{"formula": "TiN(100) (clean surface)", "case": "reaction [C6H6N]* + Si2Cl6 → Cl* + [C6H6N]Si(SiCl3)Cl2 at a full inhibitor layer of aniline (bound by aniline → C6H6N* + ½ H2; 4.5 per nm²), cell footprint 1.78 nm²", "xc": "r2SCAN+rVV10", "remark": "not checked against measurements; a higher saddle may lie on the way; its electronic state is in doubt", "activation energy Ea referenced to the adsorbed state [eV]": 2.54}